Calculated properties

1. amorphous indium-zinc oxide (1:5 In:Zn), In atom (with a share of the trapped electrons; neighbours O at 2.13, 2.17 and 2.35 Å; nearest metal Zn at 2.64 Å; 2.64 Å from the defect) at interstitial H (charge -1; as a hydroxyl; nearest metals Zn at 2.2 Å, Zn at 2.3 Å, Zn at 2.4 Å, Zn at 2.4 Å and Zn at 2.5 Å): DFT (r2SCAN) (remark: such values missed their lab check, which had only other elements; a learned potential made the glass; metals trap two of the electrons, and in HSE06 such forms are almost never as stable as charge +1; includes a lasting rearrangement of the glass) ¹¹⁵In NQCC (C_Q) -408 MHz, electric field gradient asymmetry parameter 0.22